MACE-MPA-0 (machine-learned potential) gives cubic Ba2CrReO6 (Fm-3m) a wavenumber of the lowest-lying optical phonon at the Brillouin zone centre (negative if imaginary) of 116.0 cm-1.

CHGNet 0.3.0 (machine-learned potential) predicts that monoclinic vanadium(III) oxyfluoride (VOF) (P21/c) (+0.5% uniaxial strain along [001]) has a cell volume per atom of 10.9 Å³/atom.